DFT results

Crystal  Symmetry  System  Functional  Remark  Result
Zr₂Pd₄ZnAl  #164  (101̄0) surface, 11.1 Å film  PBEsol  -  electronic DOS in a window of about ±0.2 eV centered on the Fermi energy 0.576 states/eV per atom
SbVS₄  #12  two-dimensional structure, 2 layers  r²SCAN+D3(BJ)  -  electronic DOS in a window of about ±0.2 eV centered on the Fermi energy 0.313 states/eV per atom; near-E_F spin polarization 78.54 %; max. atomic spin moment m_s 1.601 μ_B
SrNi₂F₆  #162  platinum substituting for nickel, 1 in 6  r²SCAN+rVV10  -  net spin magnetisation per cell 8 μ_B; max. atomic spin moment m_s 1.756 μ_B
CsCl₂  #12  (010) surface, 4.7 Å film  PET-OMat-S (machine-learned potential)  -  surface energy σ 0.1 J m⁻²
ordered Rb₀.₂K₀.₈F  #12  -  r²SCAN+D4  -  formation energy per atom -2.9 eV per atom
Ti₂TaZn  #123  (110) surface, 9.1 Å film  AM05  doubtful: it includes the strain energy of another functional's geometry  surface energy σ 2.3 J m⁻²
Sr₂Al₇Si  #115  neutral strontium self-interstitial, 40-atom cell  HSE12s  -  electronic DOS in a window of about ±0.4 eV centered on the Fermi energy 0.284 states/eV per atom
ordered SrAuP₀.₅As₀.₅  #187  (112̄0) surface, 4.4 Å film  HSE06  -  calculated E_g (direct) 1.442 eV
CaMgLa2  P4mm  (110) surface, 10.4 Å film  HSE06  -  calculated band gap E_g 0.0 eV
Mg2YPt9  P4/mmm  Sn substituting for Mg, 1 in 4  PBEsol  -  ΔE_sub 0.4 eV
TiMo₂  #164  (0001) surface, 8.3 Å film  LDA  -  electronic DOS in a window of about ±0.2 eV centered on the Fermi energy 1.056 states/eV per atom
CdSn2I6  C2/m  sheet, 2 layers  HSE12s  -  calculated band gap E_g 2.5 eV
In₂PBi  #122  tin substituting for bismuth, 1 in 8  r²SCAN+D3(BJ)-ATM  doubtful  net spin magnetisation per cell 0.000 μ_B; max. atomic spin moment m_s 0.000 μ_B
ordered Cd₀.₅Zn₀.₅Se₀.₈₇₅Te₀.₁₂₅  #156  neutral selenium-site vacancy (site 5 of 7), 48-atom cell, from the pure elements  PBEsol  -  formation energy E_f 3.0 eV
WZnAl₂  #139  -  r2SCAN  -  length of lattice vector a 3.765 angstrom; length of lattice vector c 8.233 angstrom
Ta₄Nb₄Co  #139  -  TM  -  electronic DOS in a window of about ±0.4 eV centered on the Fermi energy 1.037 states/eV per atom